[r²SCAN] CaCrO4 in Cmcm: 3d orbital population per Cr atom (occupied states) = 3.9, occupied Cr 3d band center relative to the valence band maximum = -3.55 eV, 2p orbital population per O atom (occupied states) = 4.8, occupied O 2p band center relative to the valence band maximum = -1.94 eV